DFT results

Crystal, Symmetry, Functional, Calculated band gap [eV]
ordered Mg0.125Zn0.875O, P3m1, HSE06, 2.79